First-principles data

Compound & System & Method & Remark & Average tilt of the tails away from the perpendicular to the surface [deg] \\
\hline
bare rutile TiO2(110) & ordered monolayer of the thiol C6H6S (R-SH → RS* + H*, R = phenyl, H* on a surface anion), 5.23 molecules per nm², 2 per cell & rev-vdW-DF2 & this kind of calculation missed its lab check; sensitive to the slab's thickness; such tilts were far too large; not every molecule is bonded to the surface; protons moved, so the layer isn't quite the equation's product & 56.5 \\
pristine MgO(100) & ordered monolayer of the alcohol C8H18O (R-OH → RO* + H*, R = octyl, H* on a surface anion), coverage 3.25 molecules nm⁻², 2 per surface cell & rev-vdW-DF2 & this kind of calculation missed its lab check; such tilts were far too large; protons moved, so the layer isn't quite the equation's product & 55 \\
clean copper (110) surface & ordered monolayer of the amine C18H39N (R-NH2 → RNH2*, R = octadecyl), coverage 4.46 molecules nm⁻², 2 per surface cell & rev-vdW-DF2 & this kind of calculation missed its lab check; such tilts were far too large & 38 \\
pristine RuAl(110) & ordered monolayer of the alkyne C10H18 (R-C≡CH → RCC* + ½ H2, R = octyl), coverage 5.32 molecules nm⁻², 2 per surface cell & rev-vdW-DF2 & this kind of calculation missed its lab check; r2SCAN+rVV10's magnetism here may be an artefact; such tilts were far too large & 4 \\
bare α-Al2O3(0001) & ordered monolayer of the phosphonic acid C6H2F5O3P (R-PO(OH)2 → RPO3H* + H*, R = pentafluorophenyl, H* on a surface anion), 3.41 molecules per nm², 2 per cell & rev-vdW-DF2 & this kind of calculation missed its lab check; such tilts were far too large; protons moved, so the layer isn't quite the equation's product; includes a rearrangement of the surface & 20 \\
bare RuO2(110) & ordered monolayer of the thiol C6H6S (R-SH → RS* + H*, R = phenyl, H* on a surface anion), 3.4 molecules per nm², 2 per cell & rev-vdW-DF2 & this kind of calculation missed its lab check; r2SCAN+rVV10's magnetism here may be an artefact; such tilts were far too large; without spin, though the layer may be magnetic & 44 \\
clean tantalum (110) surface & ordered monolayer of the carboxylic acid C12H25NO2 (R-COOH → RCOO* + ½ H2, R = 11-aminoundecyl), coverage 5.21 molecules nm⁻², 2 per surface cell & rev-vdW-DF2 & this kind of calculation missed its lab check; such tilts were far too large; a carboxylate has bent over, and binds through its carbon too & 8 \\
uncovered (10-10) surface of hexagonal wurtzite-type ZnO & ordered monolayer of the carboxylic acid C9H18O2 (R-COOH → RCOO* + H*, R = octyl, H* on a surface anion), coverage 4.47 molecules nm⁻², 3 per surface cell & rev-vdW-DF2 & this kind of calculation missed its lab check; such tilts were far too large & 36.3 \\